DFT results

- Ti8CoIr7Rh8 [P2]: MACE-MPA-0 (machine-learned potential) ΔE_mix vs. P2/c TiIrRh and P2/c TiCoRh 3.102 meV per atom